Calculated properties

Task: estimate the DFT-PBE result for ordered Ga0.5Al0.5P in P-4m2, tetragonal.
Answer: directionally averaged hole effective mass (harmonic mean) 0.277 m₀

Q: What does DFT-PBEsol give for Ti2LaKO6 in P4/mmm, tetragonal ([100]–[001] shear strain: +1.2%) (remark: doubtful)?
A: The directionally averaged hole effective mass (harmonic mean) is 1.185 m₀.

Task: estimate the DFT (LDA) result for ordered Ga0.5Al0.5As0.5P0.5 in Cm, monoclinic (+1.5% axial strain in the [100] direction).
Answer: directionally averaged hole effective mass (harmonic mean) 0.212 m₀

Q: What does WC give for HfZrS4 in P2/m (+2% biaxial strain in the (100) plane, other dimensions held)?
A: The directionally averaged hole effective mass (harmonic mean) is 0.691 m₀.

Q: What does DFT-r2SCAN give for HfWO5 in Pm (+3.6% shear strain between [010] and [001])?
A: The directionally averaged hole effective mass (harmonic mean) is 2.215 m₀, the E_strain is 2.271 meV per atom and the shearing stress is 1.740 GPa.

Q: What does DFT-PBE give for an isolated sheet of indium(I) iodide (InI)?
A: The directionally averaged hole effective mass (harmonic mean) is 0.246 m₀.

Q: What does TPSS give for Zn3SSeTe in Imm2, orthorhombic?
A: The directionally averaged hole effective mass (harmonic mean) is 0.260 m₀.

Q: What does vdW-DF-cx give for ordered In0.5Ga0.5S in R3m, rhombohedral?
A: The directionally averaged hole effective mass (harmonic mean) is 0.283 m₀, the Hill shear modulus is 19.30 GPa, the E_VRH is 48.27 GPa, the C11 is 87.46 GPa and the C12 is 26.44 GPa.

Task: estimate the DFT-PBEsol result for Cs2LiSbI6 in Fm-3m (-0.75% biaxial strain in the (001) plane) (remark: doubtful).
Answer: directionally averaged hole effective mass (harmonic mean) 0.835 m₀

Q: What does DFT-PBE give for Al5Ga2P2As5 in R3m, rhombohedral (-4.5% axial strain in the [1-100] direction)?
A: The directionally averaged hole effective mass (harmonic mean) is 0.204 m₀, the E_strain is 16.32 meV per atom and the σ (uniaxial, tension positive) is -4.975 GPa.

Task: estimate the DFT-PBE result for In2CuLiS4 in I-4, tetragonal.
Answer: directionally averaged hole effective mass (harmonic mean) 0.469 m₀, Hill shear modulus 21.04 GPa, E_VRH 55.24 GPa, C11 63.97 GPa and C12 40.26 GPa

Task: estimate the AM05 result for ZrAl2SrO6 in I-42m, tetragonal.
Answer: directionally averaged hole effective mass (harmonic mean) 0.987 m₀

Q: What does DFT-r2SCAN give for ZrAl2BaO6 in P4/mmm, tetragonal?
A: The directionally averaged hole effective mass (harmonic mean) is 1.993 m₀.

Task: estimate the DFT-r2SCAN result for ScAg3F2Cl4 in I4/mmm, tetragonal.
Answer: directionally averaged hole effective mass (harmonic mean) 2.149 m₀

Task: estimate the DFT-PBEsol result for ordered Ge0.5Si2.5N4 in Pm, monoclinic.
Answer: directionally averaged hole effective mass (harmonic mean) 1.074 m₀

Q: What does BLYP+U give for BiMnS2Cl in C2/m, monoclinic (under biaxial strain of +3% in the (001) plane, other dimensions fixed) (remark: doubtful)?
A: The directionally averaged hole effective mass (harmonic mean) is 0.718 m₀.

Q: What does PW91 give for ZnSn2S2Se in P3m1, trigonal?
A: The directionally averaged hole effective mass (harmonic mean) is 0.858 m₀.

Q: What does rev-vdW-DF2 give for bromine trifluoride (BrF3) in Cmc2_1, orthorhombic (+3% axial strain in the [001] direction)?
A: The directionally averaged hole effective mass (harmonic mean) is 1.879 m₀, the E_strain is 1.195 meV per atom and the σ (uniaxial, tension positive) is 0.759 GPa.

Q: What does PBE+D3(BJ) give for In2SeS in P-6m2?
A: The directionally averaged hole effective mass (harmonic mean) is 0.167 m₀, the Hill shear modulus is 16.09 GPa, the E_VRH is 40.62 GPa, the C11 is 69.32 GPa and the C12 is 24.18 GPa.

Q: What does DFT (LDA) give for α-cristobalite germanium oxide in P4_12_12, tetragonal?
A: The directionally averaged hole effective mass (harmonic mean) is 2.383 m₀.

Task: estimate the PW91 result for an isolated sheet of ordered Sn0.5Ge0.5S0.5Se0.5 (uniaxial ε = +2% along the shortest lattice translation).
Answer: directionally averaged hole effective mass (harmonic mean) 0.183 m₀

Task: estimate the DFT-PBE result for ZrGeSiN4 in Pm, monoclinic.
Answer: directionally averaged hole effective mass (harmonic mean) 1.583 m₀

Q: What does r2SCAN+rVV10 give for alpha-LiFeO2-type lithium indium oxide (ε_biax = +1.5% in the (001) plane) (remark: doubtful)?
A: The directionally averaged hole effective mass (harmonic mean) is 1.133 m₀.

Task: estimate the DFT-PBEsol result for Ga4PAs2Sb in I-42m.
Answer: directionally averaged hole effective mass (harmonic mean) 0.080 m₀